Calculated properties

We ran harmonic transition-state theory on optB88-vdW//rev-vdW-DF2 on CCHCHCC(a) → CHCHCC(a) + C(a) on the molybdenum (111) surface (remark: the same calculation in rev-vdW-DF2 missed its lab check on barriers; a much lower path may exist) and found that its log10 of the forward rate constant in s⁻¹ (200 °C) is -0.1, its log10 of the forward rate constant in s⁻¹ (300 °C) is 2.3, its log10 of the forward rate constant in s⁻¹ (400 °C) is 3.9 and its log10 of the backward rate constant in s⁻¹ (300 °C, per site at unit coverages) is 2.8.
When the reaction Al-O + NH3 → Al-NH2 + H-O of one molecule with one Al-O bond in a-HfAl2O5 (at the bond giving the lowest saddle point located) is calculated with rev-vdW-DF2 on r2SCAN+rVV10 geometries (remark: barely checked against measurements; a learned potential made the glass; probably about 0.2 eV too low, to judge by coupled cluster on molecules; the search is unsure in glasses with a metal; includes the molecule's move from another atom, where it may react more easily), the activation barrier (from the molecule's lowest state beside the bond) is 0.32 eV.
When Ni segregated at the Σ5 (210)[001] symmetric tilt grain boundary in fcc Cu (solute replacing Cu at 1.7 Å from the GB plane, coverage of 1 atom per 0.86 nm²) is calculated with r²SCAN (remark: this method missed its lab check), the segregation energy from a substitutional site in bulk Cu (negative if bound) is 0.09 eV.
When an In atom (with a share of the trapped electrons; neighbours O at 2.08, 2.12, 2.29 and 2.45 Å; nearest metal In at 2.75 Å; 1.55 Å from the defect) at an O vacancy (charge 0; the missing O was bonded to 2 In and 1 Ga; nearest metals In at 1.5 Å, In at 2.0 Å, Ga at 2.9 Å, Ga at 3.2 Å and In at 3.2 Å) in low-density a-InGaZnO4 model with ρ = 5.53 g·cm⁻³ is calculated with r2SCAN ΔSCF (remark: not checked against measurements; a learned potential made the glass), the core-level In 3d binding-energy shift (relative to its element's mean in the defect-free film) is -0.27 eV.